Calculations on Ca₈Pt₂Au₃ (space group Cmmm) with r2SCAN yield an average interband contribution to Im(ε) in the 800–2500 nm range of 38.